Calculated properties

Calculations on HfRhCuAl intermetallic (No. 216) with r²SCAN+SOC yield a density of states within about 0.2 eV of the Fermi level of 0.551 states/eV per atom and a mean Fermi velocity of 4.379 10⁵ m/s.
Calculations on Mg₂PtCu intermetallic (No. 123) with r²SCAN+SOC (remark: doubtful) yield a density of states within about 0.2 eV of the Fermi level of 0.293 states/eV per atom and a mean Fermi velocity of 9.039 10⁵ m/s.
Calculations on the barium copper germanide BaCuGe₂ (No. 166) (using the BaPdGe₂ cell parameters) with r2SCAN meta-GGA yield a mean Fermi velocity of 5.734 10⁵ m/s, a Drude plasma energy (mean over directions) of 4.167 eV, a Drude plasma energy (in the basal plane) of 4.585 eV, a Drude plasma energy (along c) of 3.169 eV, a resistivity times mean free path, ρλ (mean over directions) of 17.24 10⁻¹⁶ Ω m² and a resistivity times mean free path, ρλ (in the basal plane) of 14.65 10⁻¹⁶ Ω m².
Calculations on the copper silicide CuSi (No. 71) (at 7.5 GPa) with r²SCAN+rVV10 yield a volume of 13 Å³ per atom.
Calculations on Sc₃Ag₂Al intermetallic (No. 164) with PET-OMAD-S (machine-learned potential) yield a volume of 19 Å³ per atom.
With GFN1-xTB (tight binding), we obtain for Pb5Se4Te (R-3m) a volume of 27 Å³ per atom.
With MACE-MPA-0 (machine-learned potential), we obtain for BaLaMg₂ intermetallic (No. 123) a shear modulus (Hill average) of 14.40 GPa, a Young's modulus (Hill average) of 36.32 GPa, an elastic constant C11 of 55.62 GPa, an elastic constant C12 of 1.77 GPa, an elastic constant C13 of 18.56 GPa and an elastic constant C33 of 39.30 GPa.
With DFT (PBEsol), we obtain for TaRh intermetallic (No. 11) an energy of formation of -0.5 eV per atom.
Calculations on Pt4Au (C2/m) with EAM (force field) (remark: without LO-TO splitting) yield a top optical phonon of 155 cm⁻¹.
Calculations on the palladium platinum telluride Pd₃PtTe₄ (No. 12) with DFT-LDA (remark: doubtful: it includes the strain energy of another functional's geometry) yield an energy of formation of -0.3 eV per atom.
With r2SCAN meta-GGA, we obtain for the cesium potassium chloride CsK₂Cl₃ (No. 164) a volume of 35 Å³ per atom.
Calculations on the chromium platinum gallium sulfide Cr₄PtGaS₈ (No. 216) with HSE12s (remark: doubtful: the run may have ended in a false, metastable or unconverged electronic or spin state) yield a net moment of 0.9 μB per atom.
With DFT-LDA, we obtain for the scandium indium aluminum nitride ScInAl₂N₄ (No. 166) (-3.6% biaxial (0001) strain at constant perpendicular cell length) an energy relative to the unstrained cell of 53.30 meV/atom and a mean in-plane stress, positive in tension of -25.72 GPa.
With DFT (PBEsol), we obtain for AgAu5Cd2 (I4/mmm) an energy of formation of -0.1 eV per atom.
With r2SCAN meta-GGA, we obtain for Ni₂Cu₂AsP (No. 99) a volume of 13 Å³ per atom.
Calculations on MoV₂S₅Te (No. 156) with rVV10 yield a net moment of 0.2 μB per atom.